{"formula": "orthorhombic MgPd6Au5", "sg": "#71", "xc": "DFT (r2SCAN)", "mean Bader basin volume (Mg) [Å³]": 5.5, "mean Bader basin volume (Pd) [Å³]": 16.3, "mean Bader basin volume (Au) [Å³]": 18.0}
{"formula": "rhombohedral BaPdZn2", "sg": "#160", "xc": "DFT (r2SCAN)", "mean Bader basin volume (Ba) [Å³]": 31.0, "mean Bader basin volume (Pd) [Å³]": 25.8, "mean Bader basin volume (Zn) [Å³]": 20.2}
{"formula": "monoclinic Rb2SmHoSe4", "sg": "#10", "xc": "r2SCAN+rVV10", "mean Bader basin volume (Rb) [Å³]": 28.1, "mean Bader basin volume (Sm) [Å³]": 18.7, "mean Bader basin volume (Ho) [Å³]": 16.3, "mean Bader basin volume (Se) [Å³]": 38.2}
{"formula": "tetragonal Ru2VIn", "sg": "#123", "xc": "DFT (r2SCAN)", "mean Bader basin volume (Ru) [Å³]": 17.6, "mean Bader basin volume (V) [Å³]": 9.1, "mean Bader basin volume (In) [Å³]": 15.2}
{"formula": "rhombohedral La4P2Se", "sg": "#166", "xc": "r2SCAN+rVV10", "mean Bader basin volume (La) [Å³]": 28.8, "mean Bader basin volume (P) [Å³]": 32.0, "mean Bader basin volume (Se) [Å³]": 33.3}
{"formula": "Ba3Gd2O5Br2", "sg": "I4/mmm", "xc": "DFT (r2SCAN)", "mean Bader basin volume (Ba) [Å³]": 25.8, "mean Bader basin volume (Gd) [Å³]": 14.6, "mean Bader basin volume (O) [Å³]": 16.3, "mean Bader basin volume (Br) [Å³]": 36.6}
{"formula": "monoclinic Zn3PBr2F", "sg": "#6", "xc": "r2SCAN+rVV10", "mean Bader basin volume (Zn) [Å³]": 14.8, "mean Bader basin volume (P) [Å³]": 27.9, "mean Bader basin volume (Br) [Å³]": 36.1, "mean Bader basin volume (F) [Å³]": 17.4}
{"formula": "tetragonal Sr2YCu3O6", "sg": "#123", "xc": "r2SCAN+U", "mean Bader basin volume (Sr) [Å³]": 17.7, "mean Bader basin volume (Y) [Å³]": 11.7, "mean Bader basin volume (Cu) [Å³]": 13.8, "mean Bader basin volume (O) [Å³]": 12.8}
{"formula": "monoclinic Hf3Pd2Si4", "sg": "#12", "xc": "DFT (r2SCAN)", "mean Bader basin volume (Hf) [Å³]": 14.0, "mean Bader basin volume (Pd) [Å³]": 19.1, "mean Bader basin volume (Si) [Å³]": 16.4}
{"formula": "monoclinic KMgScTe3", "sg": "#11", "xc": "r2SCAN+rVV10", "mean Bader basin volume (K) [Å³]": 22.8, "mean Bader basin volume (Mg) [Å³]": 6.8, "mean Bader basin volume (Sc) [Å³]": 12.2, "mean Bader basin volume (Te) [Å³]": 50.8}
{"formula": "orthorhombic ZnPtRh2O6", "sg": "#65", "xc": "DFT (r2SCAN)", "mean Bader basin volume (Zn) [Å³]": 10.0, "mean Bader basin volume (Pt) [Å³]": 15.8, "mean Bader basin volume (Rh) [Å³]": 11.4, "mean Bader basin volume (O) [Å³]": 10.3}
{"formula": "orthorhombic BaSr4Fe5O15", "sg": "#65", "xc": "r2SCAN+U", "mean Bader basin volume (Ba) [Å³]": 19.4, "mean Bader basin volume (Sr) [Å³]": 15.1, "mean Bader basin volume (Fe) [Å³]": 6.8, "mean Bader basin volume (O) [Å³]": 11.8}
{"formula": "orthorhombic Ca3GaAlSi2", "sg": "#44", "xc": "DFT (r2SCAN)", "mean Bader basin volume (Ca) [Å³]": 15.3, "mean Bader basin volume (Ga) [Å³]": 28.3, "mean Bader basin volume (Al) [Å³]": 15.8, "mean Bader basin volume (Si) [Å³]": 38.9}
{"formula": "La5Zn2Si", "sg": "I4/mcm", "xc": "DFT (r2SCAN)", "mean Bader basin volume (La) [Å³]": 27.5, "mean Bader basin volume (Zn) [Å³]": 28.0, "mean Bader basin volume (Si) [Å³]": 34.7}
{"formula": "Rb2UBr5", "sg": "Pnma", "xc": "r2SCAN+U", "mean Bader basin volume (Rb) [Å³]": 28.6, "mean Bader basin volume (U) [Å³]": 22.9, "mean Bader basin volume (Br) [Å³]": 40.5}
{"formula": "C2H8AgAsF6N2", "sg": "Pnma", "xc": "r2SCAN+rVV10", "mean Bader basin volume (Ag) [Å³]": 22.4, "mean Bader basin volume (C) [Å³]": 7.5, "mean Bader basin volume (As) [Å³]": 5.0, "mean Bader basin volume (N) [Å³]": 12.6, "mean Bader basin volume (H) [Å³]": 5.1, "mean Bader basin volume (F) [Å³]": 15.3}
{"formula": "orthorhombic Sc7Mg2Co2", "sg": "#44", "xc": "DFT (r2SCAN)", "mean Bader basin volume (Sc) [Å³]": 16.9, "mean Bader basin volume (Mg) [Å³]": 29.9, "mean Bader basin volume (Co) [Å³]": 31.6}
{"formula": "orthorhombic Mg6Pt2Ga", "sg": "#71", "xc": "DFT (r2SCAN)", "mean Bader basin volume (Mg) [Å³]": 8.1, "mean Bader basin volume (Pt) [Å³]": 43.5, "mean Bader basin volume (Ga) [Å³]": 41.1}
{"formula": "monoclinic RbIn5I6", "sg": "#12", "xc": "r2SCAN+rVV10", "mean Bader basin volume (Rb) [Å³]": 29.4, "mean Bader basin volume (In) [Å³]": 32.8, "mean Bader basin volume (I) [Å³]": 52.0}
{"formula": "rhombohedral K2PtTe3O12", "sg": "#166", "xc": "DFT (r2SCAN)", "mean Bader basin volume (K) [Å³]": 22.3, "mean Bader basin volume (Pt) [Å³]": 12.5, "mean Bader basin volume (Te) [Å³]": 8.5, "mean Bader basin volume (O) [Å³]": 14.4}
{"formula": "Rh6ZnAs4", "sg": "P-6m2", "xc": "DFT (r2SCAN)", "mean Bader basin volume (Rh) [Å³]": 15.6, "mean Bader basin volume (Zn) [Å³]": 13.5, "mean Bader basin volume (As) [Å³]": 14.4}
{"formula": "cubic MgAgAuAl", "sg": "#216", "xc": "DFT (r2SCAN)", "mean Bader basin volume (Mg) [Å³]": 5.5, "mean Bader basin volume (Ag) [Å³]": 21.8, "mean Bader basin volume (Au) [Å³]": 28.8, "mean Bader basin volume (Al) [Å³]": 10.5}
{"formula": "orthorhombic RuPt2", "sg": "#63", "xc": "DFT (r2SCAN)", "mean Bader basin volume (Ru) [Å³]": 13.1, "mean Bader basin volume (Pt) [Å³]": 15.5}
{"formula": "Nb6RuIr", "sg": "Pm-3", "xc": "DFT (r2SCAN)", "mean Bader basin volume (Nb) [Å³]": 15.1, "mean Bader basin volume (Ru) [Å³]": 21.6, "mean Bader basin volume (Ir) [Å³]": 23.8}